DFT results

NiCo<sub>2</sub>Si<sub>6</sub> (space group P-3m1, trigonal) / TPSS / DOS within ~0.2 eV of E<sub>F</sub>: 0.219 states/eV per atom
In<sub>2</sub>Te<sub>5</sub> (space group I4/m, tetragonal), +1.5% axial strain in the [001] direction / DFT-PBEsol (remark: without LO-TO splitting) / highest phonon wavenumber at q = 0 (without LO–TO splitting): 185 1/cm
Ge8SSe7 (space group Pm), +1.2% uniaxial strain along [010] / rev-vdW-DF2 / strain energy: 0.504 meV/atom / uniaxial tensile stress (negative in compression): 0.578 GPa
SnZrBa<sub>2</sub>O<sub>6</sub> (space group P4/mmm, tetragonal) / DFT (r2SCAN) / average electron effective mass: 0.40 m0
VTiSi<sub>4</sub> (space group P2/c, monoclinic), +2% axial strain in the [100] direction / DFT (r2SCAN) / DOS within ~0.4 eV of E<sub>F</sub>: 0.365 states/eV per atom / strain energy: 3.793 meV/atom / uniaxial tensile stress (negative in compression): 4.621 GPa
GaFeO3 (space group R32), +1.2% biaxial strain in the (11-20) plane / optB88-vdW (remark: not the ground state) / highest spin moment of any atom: 4.067 Bohr magnetons [measured: unstrained GaFeO3 (Pc2_1n, Pna21): ordered moment = 3.9 μB (for Fe, Fe1 site)]
Ga<sub>2</sub>CaAs<sub>2</sub> (space group R-3m, rhombohedral), -2% axial strain in the [11-20] direction / DFT-PBE / lattice parameter a: 4.030 Å / c-axis lattice parameter: 25.34 Å / density ρ: 4.660 g/cm³ / average nearest-neighbor distance: 2.604 Å / distance from arsenic to the closest atom in its first coordination shell: 2.532 Å / longest As–X distance (X = first-shell neighbor): 2.556 Å [measured: unstrained Ga2CaAs2 (trigonal): density = 4.793 g/cm³ (200 K, calculated from X-ray cell)]
Li2GaAlO4 (space group C2/m), +2% biaxial strain in the (001) plane / DFT-PBEsol / strain energy: 5.262 meV/atom / mean in-plane stress (negative in compression): 4.715 GPa
tetragonal K2SnCl6 (space group P4/mnc) / PBE0 / calculated electronic band gap: 4.74 eV
HfSi<sub>5</sub>C<sub>6</sub> (space group P3m1, trigonal) / DFT-PBEsol / V/N: 11.1 Å³/atom
TiTaSi<sub>2</sub> (space group Cmmm, orthorhombic), -0.8% biaxial strain parallel to (010) / PET-OMAD-S (machine-learned potential) / V/N: 14.8 Å³/atom
MoTi (space group Cmmm, orthorhombic), +3% axial strain in the [001] direction / DFT (r2SCAN) / DOS within ~0.2 eV of E<sub>F</sub>: 1.281 states/eV per atom / avg. Fermi velocity v<sub>F</sub>: 4.213 10⁵ m/s / uniaxial tensile stress (negative in compression): 4.062 GPa
B2 RhMg / DFT-PBEsol / C<sub>44</sub>: 81.93 GPa / VRH Poisson's ratio: 0.291 / v<sub>L</sub> (polycrystal): 5.437 km s⁻¹ / polycrystalline transverse sound velocity: 2.951 km s⁻¹ / Debye temperature from elastic constants: 400.5 K
MnFeB<sub>2</sub> (space group Amm2, orthorhombic) / SevenNet-0 (machine-learned potential) / K<sub>0</sub>: 231 GPa
ordered Hf<sub>0.5</sub>Zr<sub>0.5</sub>O<sub>2</sub> (space group Cmmm, orthorhombic) / PET-OMAD-S (machine-learned potential) / V/N: 12.5 Å³/atom
VPbSe<sub>3</sub> (space group Pm-3m, cubic) / hybrid DFT (HSE06) (remark: not the ground state; doubtful) / net magnetization: 0.27 μ_B/atom
GeBrI (space group P3m1) / rev-vdW-DF2 / K<sub>0</sub>: 18 GPa
ordered GaP<sub>0.5</sub>As<sub>0.5</sub> (space group Cm, monoclinic) / LAK / calculated min. direct gap: 1.939 eV [measured: GaP0.5As0.5 (alloy, F-43m): smallest direct gap = 2.04 eV (polycrystal, 1e+17 carriers per cm³, 300 K, electroreflectance)]
Zn2InGaAl2O8 (space group Pm) / MACE-MPA-0 (machine-learned potential) / ΔE<sub>f</sub>: -2.22 eV/atom
WZ GaAs, +1% biaxial strain parallel to (10-10) / MACE-MPA-0 (machine-learned potential) / strain energy: 1.819 meV/atom / mean in-plane stress (negative in compression): 1.207 GPa
CaY (space group Pm-3m) / vdW-DF-cx / DOS within ~0.2 eV of E<sub>F</sub>: 1.589 states/eV per atom / avg. Fermi velocity v<sub>F</sub>: 2.417 10⁵ m/s
4H-SiC (space group P63mc), +2% biaxial strain in the (11-20) plane / EDIP (force field) / strain energy: 12.46 meV/atom / mean in-plane stress (negative in compression): 9.398 GPa
LaSc<sub>3</sub>O<sub>6</sub> (space group R3, rhombohedral) / MACE-MPA-0 (machine-learned potential) / C<sub>44</sub>: 63.10 GPa / VRH Poisson's ratio: 0.293 / v<sub>L</sub> (polycrystal): 6.873 km s⁻¹ / polycrystalline transverse sound velocity: 3.721 km s⁻¹ / Debye temperature from elastic constants: 525.8 K
ScInAl2N4 (space group P4/mmm) / DFT (r2SCAN) (remark: doubtful) / average electron effective mass: 0.33 m0